Simulation summary

We ran r2SCAN+rVV10 on the reaction O-Ta(NMe2)4* + H2 → O-TaH(NMe2)3* + HNMe2 (co-reactant's ligand exchange; following O-H* + Ta(NMe2)5 → O-Ta(NMe2)4* + HNMe2; the grafted Ta is bonded to one O of the surface) on α-cristobalite SiO2(101) with 4.9 single silanols per nm² (1.63 nm² cell) and found that its ZPE correction to the activation energy relative to the adsorbed state is 0.07 eV, its zero-point vibrational energy (ZPVE) correction to the transition state energy with respect to the isolated reactants is 0.11 eV, its ZPE contribution to the adsorption energy of the intact reactant is 0.04 eV and its ZPE correction to the reaction energy from separated reactants to separated products is 0.20 eV.